* ordered GaTe0.25Se0.75 in P3m1: SevenNet-l3i5+D3(BJ) (machine-learned potential) ΔEf -0.48 eV atom⁻¹
* Ag3 Mg2 Zn1 in R-3m: DFT (LDA) (remark: doubtful: it includes the strain energy of another functional's geometry) ΔEf -0.14 eV atom⁻¹
* Mo1 S8 Ta1 W2 in P-6m2: DFT-PBEsol (remark: doubtful: it includes the strain energy of another functional's geometry) ΔEf -0.98 eV atom⁻¹
* ordered Ta0.5Nb0.5C in Fd-3m: MS2 (remark: doubtful: it includes the strain energy of another functional's geometry) ΔEf -0.58 eV atom⁻¹
* Se2 Zr1 in Pca2_1: MACE-MPA-0 (machine-learned potential) ΔEf -1.17 eV atom⁻¹
* Ag1 Al3 Ni2 in P2/m: DFT (r2SCAN) ΔEf -0.36 eV atom⁻¹
* ordered Sn0.125Si0.375Ge0.5 in I2_12_12_1: DFT (r2SCAN) ΔEf 0.05 eV atom⁻¹
* ordered Cd0.2Hg0.8Se0.2Te0.8 in R-3m: DFT (r2SCAN) ΔEf -0.12 eV atom⁻¹
* In2GaAlO6 in Cm: DFT-PBEsol (remark: doubtful: it includes the strain energy of another functional's geometry) ΔEf -1.92 eV atom⁻¹
* SnSi3O8 in R3m: DFT (r2SCAN) (remark: doubtful: it includes the strain energy of another functional's geometry) ΔEf -2.55 eV atom⁻¹
* Au3 In1 in Cmmm: DFT-PBEsol ΔEf 0.05 eV atom⁻¹
* cubic KSnI3: DFT (r2SCAN) ΔEf -1.07 eV atom⁻¹